DFT results

According to r2SCAN, hexagonal ordered Sr0.5Ca0.5Ni2Sn in P-6m2, no. 187 has a heat of formation of -0.33 eV atom⁻¹. According to PBEsol, orthorhombic LaYCo2 in Amm2, no. 38 has a DOS near EF (about ±0.4 eV) of 1.183 states/eV per atom. At the r2SCAN level, substitutional Ni on the Pt site in trigonal Ir2Pt in P-3m1, no. 164 (1 in 9) shows a substitutional energy of -0.20 eV. At the PET-OMat-S (machine-learned potential) level, a neutral Ta-site vacancy (site 2 of 2) in monoclinic ordered Ta0.5Nb0.5P in C2, no. 5 (36-atom cell, from the pure elements) shows an E_form of 3.69 eV.